Calculated properties

We ran r2SCAN meta-GGA on an O atom (bonded to 4 In; 2.92 Å from the defect) (the lower in coupling of 2 such) at an O vacancy holding two H (charge +2; as one H on metal and a hydroxyl; the missing O was bonded to 4 In; nearest metals In at 2.1 Å, In at 2.2 Å, In at 2.3 Å, In at 2.3 Å and In at 3.4 Å) in a-InGaZnO (In:Ga:Zn = 10:1:1) (remark: such values missed their lab check; a learned potential made the glass) and found that its quadrupole coupling C_Q of ¹⁷O is 1.20 MHz and its field-gradient asymmetry η is 0.40. We ran HSE06 hybrid DFT on As on C's site in C (space group Fd-3m) (charge 0, spin 1/2, about C3v symmetry, nucleus: C with 4 C at 1.54 Å, 6.13 Å from the atom with the most spin) (remark: the cell is far too small for this state) and found that its isotropic ¹³C hyperfine coupling a is 23.8 MHz, its axial ¹³C hyperfine coupling b (A∥ = a + 2b) is 0.01 MHz, its net spin on the atom (in its Voronoi cell) is 0.004 electrons, its net s spin on the atom (in its PAW sphere) is 0.003 electrons and its net p spin on the atom (in its PAW sphere) is 0.001 electrons. We ran r2SCAN with HSE06 band edges + a polaron self-interaction correction on interstitial H in ferroelectric LiNbO3 (space group R3c) (remark: a lower state may be missing; a charge may not be stable; such peaks were too low in GaN; not checked against measurements) and found that its emission peak if radiative (hole capture at charge 0) is 3.65 eV. We ran r2SCAN+rVV10 on the point defect Re_In in zinc-blende InP and found that its distance from the Re atom to its nearest neighbour, P (charge +2) is 2.31 Å, its displacement of the Re atom from the lattice site (charge +2) is 0.03 Å, its distance from the Re atom to its nearest neighbour, P (charge +1) is 2.32 Å, its displacement of the Re atom from the lattice site (charge +1) is 0.03 Å, its distance from the Re atom to its nearest neighbour, P (charge 0) is 2.31 Å and its displacement of the Re atom from the lattice site (charge 0) is 0.02 Å. When the reaction MoCl5 → MoCl4* + Cl* at a full inhibitor layer of (dimethylamino)trimethylsilane (bound by SiMe3(NMe2) → SiC3H9* + C2H6N*; 0.7 per nm²) on dried amorphous SiO2, with strained, exposed Si and 1.4 free OH per nm² (1.45 nm² cell, gas at 10 Pa) is calculated with transition-state theory on optB88-vdW//r2SCAN+rVV10 (remark: not checked against measurements; one patch of a glass that a learned potential made; the slab has a lower form; with estimated vibrations), the Arrhenius activation energy of the reaction from the adsorbed state (400 °C) is 1.11 eV, the log10 of the rate constant of the reaction from the adsorbed state in s⁻¹ (400 °C) is 3.3, the log10 of the reverse rate constant in s⁻¹ (400 °C) is 3.0 and the log10 of the forward rate per site in s⁻¹, ignoring the reverse reaction (400 °C) is -1.8. We ran r2SCAN+rVV10 on the reaction B-O + H2O → B-OH + H-O of one molecule with one B-O bond in Si28B6P4O75 model of BPSG with three B and two P for every 14 Si (for cleavage of one 1.36 Å bond chosen for its low final-state energy, with attack on B bound to 3 O and the leaving O bridging 1 B and 1 Si at 149°) (remark: not checked against measurements; the glass is a bond-switching model) and found that its energy of the molecule beside the bond before it reacts (relative to the free gas and the empty glass) is -0.62 eV. We ran HSE06 on r2SCAN geometries (VASP) on In on Ga's site at the coherent twin boundary on (111) in GaP (space group F-43m) (a rotation twin, charge 0) (remark: not checked against measurements) and found that its segregation energy (on the site nearest the fault plane, negative if bound) is -0.026 eV. When the Si-O bond-breaking step in wet etching of low-k SiCOH (modeled by the Si(CH3)(OH)2-OSiH3 cluster) by H2SO4 in water (3 more waters included explicitly, 1 mol dm⁻³ etchant with its components already associated, proceeds associatively, not by the lowest path found) is calculated with LC-ωPBE-D3(BJ)/SMD//B3LYP-D4 (remark: this method missed its lab check), the Gibbs energy barrier at 25 °C (largest rise from the reactants or any minimum reached first) is 83.8 kJ/mol. When the point defect Cu_Si in Si2N2O (space group Cmc2_1) (charge 0, spin 3/2, about C1 symmetry, nucleus: Cu with 1 O at 1.81 Å and 3 N at 1.87 to 1.89 Å, part of the defect and with the most spin) is calculated with PBEsol on HSE06 geometries (remark: transition-metal guests' couplings missed their lab check; much of the isotropic part may be the PAW potential's error; the orbital term is left out, and may be large), the isotropic ⁶³Cu hyperfine coupling a is -113 MHz. When missing In atom with H added, near the boundary of amorphous Al2O3 on amorphous In3GaZn2O8 (at a depth of 2.3 Å in amorphous In3GaZn2O8 from interface 1) is calculated with HSE06 hybrid DFT (remark: one site in one model; the glass itself may hold the carrier; the passivant doesn't stay bonded at the defect; the defect moves or rebonds away from this site; this method missed its lab check), the transition level above valence band of amorphous In3GaZn2O8 (+2/+1) is 0.78 eV. We ran r2SCAN meta-GGA on an In atom (bonded to 5 O; to 4 O without the defect; 3.01 Å from the defect) at interstitial H (charge -1; as a hydroxyl; nearest metals Zn at 2.3 Å, Zn at 2.4 Å, Ga at 3.0 Å, In at 3.0 Å and Zn at 3.0 Å) in low-density amorphous InGaZnO4 (5.53 g/cm³) (remark: not checked against measurements; a learned potential made the glass; metals trap two of the electrons, and in HSE06 such forms are almost never as stable as charge +1; includes a lasting rearrangement of the glass; without the cell's charged background, about 0.2 eV higher per unit of positive charge; with the core hole its sign may differ) and found that its initial-state In 1s binding-energy shift (relative to its element's mean in the defect-free film) is 0.05 eV and its initial-state In 1s binding-energy shift (relative to the same atom without the defect) is -0.30 eV. We ran r2SCAN-D4//ωB97X-D3(BJ) on the reactant complex of the gas-phase ligand exchange MoCp(CO)2(NO) + AlCl3 → MoCl(CO)2(NO) + AlCpCl2 (singlet) (remark: not checked against measurements) and found that its enthalpy at 298 K relative to the separated reactants is -76.6 kJ/mol. We ran r2SCAN with HSE06 band edges on the point defect Mo_i in Pb2ZrTiO6 (space group R3m) (remark: a lower state may be missing; less sure for a partly filled d or f shell; an unsure finite-size correction; a charge may not be stable; the host's gap is unsure) and found that its transition level above valence band (+6/+5) is 1.72 eV and its transition level below conduction band (+6/+5) is 2.16 eV. We ran r2SCAN meta-GGA on interstitial F in zinc-blende AlAs (space group F-43m) and found that its Bader charge of the F atom (defect charge +1) is -0.88 e and its Bader charge of the F atom (defect charge -1) is -0.99 e. We ran ωB97M-V/SMD//B3LYP-D4 on Al-Sb bond breaking by H3PO4(aq) in AlSb modeled as an Al(OH)2(H2O)-SbH2 cluster (3 additional explicit water molecules, 1 M etchant, pathway in which the metal first binds the incoming group) (remark: this method missed its lab check; the metal has fewer neighbors than in many solids, so may react far more easily than its film; the metal may hold too few waters; ωB97M-V's barriers on metals are below measured ones) and found that its Gibbs energy barrier at 25 °C (largest rise from the reactants or any minimum reached first) is 34.9 kJ/mol and its log10 of the Eyring rate per bond in s⁻¹ (25 °C, 1 mol/L of etchant) is 6.7. We ran DFT-LDA on 3-layer MoSe2 with AbA BcB CaC stacking (notation starts at the bottom, capitals mark anions, subject to a perpendicular field D/ε0, positive when directed upward, structure kept fixed, step is the potential change from the lower vacuum to the upper, net of the bare applied-field drop) (remark: not checked against measurements) and found that its electrostatic potential step at -2 V/nm is -3524.1 mV, its electrostatic potential step at -1 V/nm is -1831.7 mV, its electrostatic potential step at -0.4 V/nm is -816.1 mV, its electrostatic potential step at 0 V/nm is -138.9 mV, its electrostatic potential step at 0.4 V/nm is 538.2 mV and its electrostatic potential step at 1 V/nm is 1553.8 mV. When a Cu atom occupying a B lattice site in BN (space group F-43m) (in its lowest form at each charge) is calculated with HSE06 hybrid DFT (remark: not checked against measurements), the change in formation energy at a hydrostatic volume change of -1.5% (charge -1, Fermi level at the valence band top) is 361 meV, the change in formation energy at a hydrostatic volume change of +1.5% (charge -1, Fermi level at the valence band top) is -353 meV, the change in formation energy at -2% biaxial strain in the (001) plane in the most favourable orientation (charge -1, Fermi level at the valence band top) is 562 meV, the change in formation energy at +2% biaxial strain in the (001) plane in the most favourable orientation (charge -1, Fermi level at the valence band top) is -1061 meV, the change in formation energy at -1% strain under uniaxial stress along [110] in the most favourable orientation (charge -1, Fermi level at the valence band top) is 95 meV and the change in formation energy at +1% strain under uniaxial stress along [110] in the most favourable orientation (charge -1, Fermi level at the valence band top) is -273 meV. We ran HSE06 on r2SCAN geometries on Cu diffusing by the vacancy mechanism in Ti2AlN (space group P6_3/mmc) (occupying the Al lattice site, associated with a missing Al atom) (remark: not checked against measurements; a hybrid on so coarse a k-mesh is unreliable in a metal; activation energies built on it missed their lab check) and found that its migration barrier (within the (001) plane) is 0.79 eV. We ran LDA + Landauer transport on Co at the (20-21)[1-210] symmetric tilt grain boundary in hcp Ru (substituting for Ru, 4.18 solute atoms per nm²) (remark: the same calculation in r2SCAN missed its lab check on pure metals' clean boundaries; what a magnetic solute adds depends strongly on the functional; the functionals differ on the solute's moment; may not be converged; its magnetic state is unsure) and found that its specific resistance added to the clean boundary's is 0.093 fΩ m², its specific resistance is 0.559 fΩ m², its mean electron reflection probability is 45.7 % and its Landauer conductance per area is 0.8162 ×10¹⁵ S/m². We ran r2SCAN-D4//ωB97X-D3(BJ) on the gas-phase dissociative electron attachment e⁻ + SnCl(NMe2) → Sn(NMe2) + Cl⁻ (remark: not checked against measurements) and found that its thermochemical threshold energy at 0 K is 0.58 eV. We ran RPBE//rev-vdW-DF2 on the reaction Ni(CO)4* → Ni(CO)3* + CO* on Ni/Si-terminated NiSi(111) precovered with 2.6 H per nm² (1.16 nm² of surface per periodic cell) (remark: only an estimate, as no saddle converged) and found that its energy of the transition state relative to the gas-phase reactant is 0.55 eV. We ran rev-vdW-DF2//r2SCAN+rVV10 on the reaction [C4H10O3P]* + Ru(tmm)(CO)3 → [C4H10O3P]Ru(tmm)(CO)2* + CO (Ru(tmm)(CO)3 = tricarbonyl(trimethylenemethane)ruthenium) at a full inhibitor layer of butylphosphonic acid (bound by BuPO3H2 → PC4H10O3* + H*; 3.8 per nm²), less one molecule per cell, on bare C54-TiSi2(001) (1.57 nm² cell) (remark: not checked against measurements; an unconfirmed saddle; the slab has a lower form) and found that its transition-state energy (relative to the separated reactants) is 1.18 eV and its activation barrier (from the adsorbed state) is 1.83 eV. We ran DFT-LDA on rock salt AlN with Mg on 8.33% of the cation sites and Ti on 8.33% of the cation sites (stress-free, one quasi-random Al40Mg4Ti4N48 cell) (remark: the same calculation in r2SCAN+rVV10 missed its lab check) and found that its energy relative to the wurtzite phase is 85.8 meV per formula unit. When the point defect v_In in bixbyite In2O3 (space group Ia-3) (charge 0, spin 1/2, on the In site with 6 O at a mean 2.19 Å, about C2 symmetry, nucleus: In with 6 O at 2.07 to 2.28 Å, 4.43 Å from the atom with the most spin, mean of 2 alike) is calculated with PBEsol on HSE06 geometries (remark: the isotropic part lacks core polarization), the isotropic ¹¹⁵In hyperfine coupling a is -4.39 MHz and the axial ¹¹⁵In hyperfine coupling b (A∥ = a + 2b) is 0.14 MHz.